First-principles data

According to r²SCAN-D4//ωB97X-D3(BJ), IrCl(CO)3 + SiH4 → IrH(SiH3)Cl(CO)3 (gas phase, oxidative addition) (remark: the same calculation in ωB97M-V missed its lab check on activation energies) has an enthalpy of activation at 298 K (singlet pathway, from separated reactants) of 5.5 kJ mol⁻¹.
According to ωB97M(2)//PBE0-D3(BJ), the gas-phase reaction cyclo[C(CH(CH3)2)CH2CH2C(CH3)CHCH] → cyclo[C(C(CH3)2)CH2CHC(CH3)CHCH] + H2 (remark: the same calculation in ωB97M-V missed its lab check on main-group barriers) has an enthalpy of activation at 298 K for a single step of 454.3 kJ mol⁻¹.
At the r²SCAN-D4//ωB97X-D3(BJ) level, the gas-phase abstraction TiCpCl3 + H → TiCpCl2 + HCl (remark: the same calculation in ωB97M-V missed its lab check on activation energies) shows a ΔH‡(298 K) relative to separated reactants on the doublet surface of -2.1 kJ mol⁻¹.
At the rev-vdW-DF2//PBE0-D3(BJ) level, the gas-phase reaction BH2N(C(CH3)(NCH(CH3)2))(CH(CH3)2) → CH3CH(CH3)NC(CH3)NC(CH3)CH3 + BH3 (remark: the same calculation in ωB97M-V missed its lab check on main-group barriers; the saddle lies below the separated products) shows an enthalpy of activation at 298 K for a single step of 102.7 kJ mol⁻¹.
At the ωB97M-V//PBE0-D3(BJ) level, the gas-phase reaction Si(NHiPr)(NMe2)3 → Si(NH2)(NMe2)3 + propene (remark: not checked against measurements) shows a ΔH‡ (298 K), one step of 292.0 kJ mol⁻¹, a ΔG^‡ for one step at 298 K, 1 bar of 292 kJ mol⁻¹, a ΔG^‡ for one step at 500 K, 1 bar of 292 kJ mol⁻¹ and a ΔG^‡ for one step at 700 K, 1 bar of 292 kJ mol⁻¹.
At the ωB97M-V//ωB97X-D3(BJ) level, the gas-phase oxygen atom transfer reaction MoO2I2 + CO → MoOI2 + CO2 (remark: this method missed its lab check on activation energies) shows an enthalpy of activation at 298 K (singlet pathway, from separated reactants) of 125.1 kJ mol⁻¹.
According to ωB97M-V//PBE0-D3(BJ), the gas-phase reaction BiH2(SMe) → BiH + MeSH (remark: not checked against measurements; the products need a change of spin) has a ΔH‡ (298 K), one step of 122.1 kJ mol⁻¹, a ΔG^‡ for one step at 298 K, 1 bar of 121 kJ mol⁻¹, a ΔG^‡ for one step at 500 K, 1 bar of 121 kJ mol⁻¹ and a ΔG^‡ for one step at 700 K, 1 bar of 121 kJ mol⁻¹.
At the r²SCAN+rVV10//PBE0-D3(BJ) level, the gas-phase reaction Al(CH3)2Br → Al(CH2)Br + CH4 (remark: the same calculation in ωB97M-V missed its lab check on main-group barriers) shows an enthalpy of activation at 298 K for a single step of 315.6 kJ mol⁻¹.
According to ωB97M-V//PBE0-D3(BJ), the gas-phase reaction Ge(OtBu)4 + H2S → Ge(OtBu)3(SH) + tBuOH (remark: not checked against measurements; the barrier from the reactants' complex may be much higher) has a one-step barrier height in enthalpy at 298 K with respect to the free reactants of 105.1 kJ mol⁻¹, a Gibbs free energy of activation at 298 K and 1 bar (one step, relative to separated reactants) of 153 kJ mol⁻¹, a Gibbs free energy of activation at 500 K and 1 bar (one step, relative to separated reactants) of 184 kJ mol⁻¹ and a Gibbs free energy of activation at 700 K and 1 bar (one step, relative to separated reactants) of 215 kJ mol⁻¹.
According to PBE0-D3(BJ), the gas-phase reaction Ga(NHMe)3 → GaH(NHMe)2 + HN=CH2 (remark: not checked against measurements) has a ΔH‡ (298 K), one step of 193.0 kJ mol⁻¹ and an entropy change from reactants to transition state at 298 K and 1 bar, one step of -22 J/(mol K).
According to ωB97M-V//PBE0-D3(BJ), the gas-phase reaction Zn(iPr)2 + HF → Zn(iPr)F + C3H8 (remark: not checked against measurements; the barrier from the reactants' complex may be much higher) has a one-step barrier height in enthalpy at 298 K with respect to the free reactants of 31.1 kJ mol⁻¹, a Gibbs free energy of activation at 298 K and 1 bar (one step, relative to separated reactants) of 71 kJ mol⁻¹, a Gibbs free energy of activation at 500 K and 1 bar (one step, relative to separated reactants) of 100 kJ mol⁻¹ and a Gibbs free energy of activation at 700 K and 1 bar (one step, relative to separated reactants) of 129 kJ mol⁻¹.
At the CCSD(T)//ωB97X-D3(BJ) level, gas-phase ligand exchange between Ti(CH3)Cl3 and SiH2Cl2 to form TiCl4 and SiH2ClCH3 (remark: not checked against measurements; its basis overbinds saddles with such heavy atoms, so the barrier is probably too low) shows an enthalpy of activation at 298 K (singlet pathway, from separated reactants) of 110.9 kJ mol⁻¹.
According to PW6B95-D3(BJ)//ωB97X-D3(BJ), the gas-phase oxidative addition Ru(CH3)Cp(CO) + NH3 → RuH(CH3)(NH2)Cp(CO) (remark: the same calculation in ωB97M-V missed its lab check on activation energies) has an enthalpy of activation at 298 K (singlet pathway, from separated reactants) of 48.3 kJ mol⁻¹.
At the ωB97M-V//ωB97X-D3(BJ) level, the gas-phase oxidative addition RhH(CO)3 + HCl → RhH2Cl(CO)3 (remark: this method missed its lab check on activation energies) shows an enthalpy of activation at 298 K (singlet pathway, from separated reactants) of 46.2 kJ mol⁻¹.
At the r²SCAN-D4//ωB97M-V level, the gas-phase reaction Mo(NMe2)4 + HF → MoF(NMe2)3 + HNMe2 (remark: not checked against measurements; the saddle lies below the separated products; the reactants first form a complex; a lower saddle may have been missed; the barrier from the reactants' complex may be much higher) shows a one-step barrier height in enthalpy at 298 K with respect to the free reactants of -52.6 kJ mol⁻¹.
At the PBE0-D3(BJ) level, the gas-phase reaction AlMe2(O2CH) → AlHMe2 + CO2 (remark: not checked against measurements; the saddle lies below the separated products) shows a ΔH‡ (298 K), one step of 178.5 kJ mol⁻¹ and an entropy change from reactants to transition state at 298 K and 1 bar, one step of 11 J/(mol K).
At the PBE0-D3(BJ) level, the gas-phase reaction AlEt3 → AlHEt2 + C2H4 (remark: the same calculation in ωB97M-V missed its lab check; the saddle lies below the separated products) shows a ΔH‡ (298 K), one step of 117.5 kJ mol⁻¹ and an entropy change from reactants to transition state at 298 K and 1 bar, one step of -20 J/(mol K).
According to PBE0-D3(BJ)//ωB97X-D3(BJ), the gas-phase protolysis SiH2I2 + HCl → SiH2ClI + HI (remark: the same calculation in ωB97M-V missed its lab check on activation energies) has an enthalpy of activation at 298 K (singlet pathway, from separated reactants) of 126.2 kJ mol⁻¹.
At the ωB97M(2)//PBE0-D3(BJ) level, the gas-phase reaction BH2(OEt) → BH2(OH) + C2H4 (remark: not checked against measurements) shows a ΔH‡ (298 K), one step of 268.6 kJ mol⁻¹.
At the ωB97M-V//ωB97X-D3(BJ) level, the gas-phase reaction MoOCl4 + Si(OCH3)(OSiH3)3 → MoO(OSi(OSiH3)3)Cl3 + CH3Cl (second reactant: a molecular model of a methoxy group; surface modeled: silica) (remark: not checked against measurements) shows an enthalpy of activation at 298 K (singlet pathway, from separated reactants) of 176.9 kJ mol⁻¹.
At the PBE0-D3(BJ) level, the gas-phase reaction TiCl3(OiPr) → TiCl3(OH) + propene (remark: not checked against measurements) shows a ΔH‡ (298 K), one step of 198.2 kJ mol⁻¹ and an entropy change from reactants to transition state at 298 K and 1 bar, one step of 9 J/(mol K).
According to r²SCAN-D4//PBE0-D3(BJ), the gas-phase reaction Al(iPr)Cl2 → AlHCl2 + propene (remark: the same calculation in ωB97M-V missed its lab check) has a ΔH‡ (298 K), one step of 130.4 kJ mol⁻¹.
According to PBE0-D3(BJ)//ωB97X-D3(BJ), the gas-phase abstraction Cu(iPr-amd) + CH3 → Cu(CH3CH(CH3)NC(CH3)NC(CH3)CH3) + CH4 (iPr-amd: N,N'-diisopropylacetamidinate) (remark: the same calculation in ωB97M-V missed its lab check on activation energies) has a ΔH‡(298 K) relative to separated reactants on the doublet surface of -57.4 kJ mol⁻¹.
According to r²SCAN-D4//PBE0-D3(BJ), the gas-phase reaction ZnMe2 + H2S → ZnMe(SH) + CH4 (remark: not checked against measurements; the barrier from the reactants' complex may be much higher) has a one-step barrier height in enthalpy at 298 K with respect to the free reactants of 57.3 kJ mol⁻¹.
According to PW6B95-D3(BJ)//ωB97X-D3(BJ), the gas-phase reaction CH3CH2SH + Si(CH3)(OSiH3)3 → CH4 + Si(OSiH3)3(SCH2CH3) (second reactant: a molecular model of a methyl; surface modeled: a low-k organosilicate) (remark: not checked against measurements) has an enthalpy of activation at 298 K (singlet pathway, from separated reactants) of 216.7 kJ mol⁻¹.
At the ωB97M-V//PBE0-D3(BJ) level, the gas-phase reaction Ta(CH3)3Cl2 → Ta(CH2)(CH3)Cl2 + CH4 (remark: this method missed its lab check on main-group barriers) shows an enthalpy of activation at 298 K for a single step of 166.7 kJ mol⁻¹.
At the ωB97M-V//ωB97X-D3(BJ) level, the gas-phase silylation RhCl(PF3)2 + SiH4 → Rh(SiH3)(PF3)2 + HCl (remark: not checked against measurements; the saddle lies below the separated products) shows an enthalpy of activation at 298 K (singlet pathway, from separated reactants) of 9.9 kJ mol⁻¹.
At the ωB97M(2)//PBE0-D3(BJ) level, the gas-phase reaction HN(CH3)2 → CH3NCH2 + H2 (remark: the same calculation in ωB97M-V missed its lab check on main-group barriers) shows an enthalpy of activation at 298 K for a single step of 430.8 kJ mol⁻¹.
At the PBE0-D3(BJ)//ωB97X-D3(BJ) level, gas-phase ligand exchange between Nb(CH3)3Cl2 and SiH2Cl2 to form Nb(CH3)2Cl3 and SiH2ClCH3 (remark: not checked against measurements) shows an enthalpy of activation at 298 K (singlet pathway, from separated reactants) of 133.9 kJ mol⁻¹.
At the ωB97M-V//PBE0-D3(BJ) level, the gas-phase reaction Sn(OMe)4 + H2S → Sn(OMe)3(SH) + MeOH (remark: not checked against measurements; the reactants first form a complex; the barrier from the reactants' complex may be much higher) shows a one-step barrier height in enthalpy at 298 K with respect to the free reactants of -1.6 kJ mol⁻¹, a Gibbs free energy of activation at 298 K and 1 bar (one step, relative to separated reactants) of 47 kJ mol⁻¹, a Gibbs free energy of activation at 500 K and 1 bar (one step, relative to separated reactants) of 79 kJ mol⁻¹ and a Gibbs free energy of activation at 700 K and 1 bar (one step, relative to separated reactants) of 111 kJ mol⁻¹.
At the ωB97M-V//PBE0-D3(BJ) level, the gas-phase reaction HfCl3(NHtBu) → HfCl3(NH2) + Me2C=CH2 (remark: not checked against measurements) shows a ΔH‡ (298 K), one step of 267.0 kJ mol⁻¹, a ΔG^‡ for one step at 298 K, 1 bar of 262 kJ mol⁻¹, a ΔG^‡ for one step at 500 K, 1 bar of 258 kJ mol⁻¹ and a ΔG^‡ for one step at 700 K, 1 bar of 254 kJ mol⁻¹.
According to ωB97M-V//ωB97X-D3(BJ), the gas-phase ligand exchange Pt(CH3)3Cp + SiH2Cl2 → Pt(CH3)2CpCl + SiH2ClCH3 (remark: not checked against measurements; part of the path wasn't followed, so the barrier may be higher) has an enthalpy of activation at 298 K (singlet pathway, from separated reactants) of 165.3 kJ mol⁻¹.